{"compound": "MgAuSb", "space_group": "F-43m, #216", "system": "-2% biaxial strain in the (001) plane", "method": "HSEsol", "density of electronic states g(E) within roughly 0.2 eV on either side of the Fermi level [states/eV per atom]": 0.086, "strain energy per atom [meV per atom]": 4.796, "⟨σ∥⟩ (tension positive) [GPa]": -1.875}
{"compound": "PoSe3", "space_group": "Im-3m, #229", "system": "+2.25% biaxial strain in the (001) plane", "method": "DFT (PBEsol)", "remark": "doubtful: the k-mesh, or the interpolation on it, may be too coarse", "density of electronic states g(E) within roughly 0.2 eV on either side of the Fermi level [states/eV per atom]": 0.601, "mean carrier speed at the Fermi energy [10⁵ m/s]": 11.94}